DFT results

r2SCAN+SOC run on Bi2In2S5O in P1, (010) biaxial strain, ε = -2.25% finished: average volume per atom = 23.1 Å^3/atom
PET-OMAD-S (machine-learned potential) run on LiZrIrSn in F-43m finished: average volume per atom = 16.6 Å^3/atom
GFN1-xTB (tight binding) run on ordered AlP0.5As0.25Sb0.25 in Pmm2, at p = 0.5 GPa finished: average volume per atom = 22.0 Å^3/atom
DFT-LDA run on CsLaO2 in R3m finished: average volume per atom = 19.9 Å^3/atom
HSEsol run on LaIrSiO in P4/nmm finished: average volume per atom = 16.0 Å^3/atom
SevenNet-0 (machine-learned potential) run on HfNH in F-43m finished: average volume per atom = 10.4 Å^3/atom
HSE06 hybrid DFT run on MgCuPtZn3 in Amm2 finished: average volume per atom = 15.9 Å^3/atom
HSE06 hybrid DFT run on Nb5Mo3C4 in Cm finished: average volume per atom = 13.2 Å^3/atom
PBEsol+D3(BJ) run on LuFClI in R3m finished: average volume per atom = 22.2 Å^3/atom
r2SCAN meta-GGA run on Ag2ZnSnS4 in I-4 finished: average volume per atom = 23.0 Å^3/atom
r2SCAN+SOC run on Al2B5N6P in R3m finished: average volume per atom = 8.0 Å^3/atom
r2SCAN meta-GGA run on Fe4Al3 in I4/mmm finished: average volume per atom = 12.7 Å^3/atom